With r2SCAN+rVV10, we obtain for H2O adsorbed on chlorinated rutile TiO2(110) with 2.6 terminal and 2.6 bridging Cl per nm² (0.87 intact molecules per nm²) a shortest bond length between an O atom of the adsorbate and an Ti atom of the surface of 2.15 Å, a shortest hydrogen bond (O-H···O), adsorbate H to acceptor of 2.14 Å and a largest change in O-H bond length on adsorption of 0.022 Å.

With rev-vdW-DF2, we obtain for methanol vapor adsorbed on unpassivated Ti(0001) (0.84 intact molecules per nm²) (remark: the program warned about an electronic state; at best metastable, as a reacted form is lower in r2SCAN+rVV10) a shortest bond length between an O atom of the adsorbate and an Ti atom of the surface of 2.29 Å.

Calculations on HCHO on unpassivated TiN(100) (0.86 intact molecules per nm²) with RPBE yield a shortest bond length between an O atom of the adsorbate and an Ti atom of the surface of 1.85 Å.